According to PET-OMAD-S (machine-learned potential), Ru3Pd3Al5Ge in Cmm2 (remark: without LO-TO splitting) has a highest phonon wavenumber at q = 0 (without LO–TO splitting) of 390 cm-1.
According to PBEsol+D3(BJ), cubic LaAlO3 (+2% biaxial strain parallel to (001)) has a total energy per atom referenced to zero strain of 10.67 meV/atom and a ⟨σ∥⟩ (tension positive) of 7.774 GPa.